{"compound": "Ag2BrCl", "space_group": "P4/mmm, no. 123", "method": "r2SCAN meta-GGA", "remark": "doubtful: it includes the strain energy of another functional's geometry", "formation energy referenced to the Fm-3m phases of AgBr and AgCl [meV per atom]": 5.780}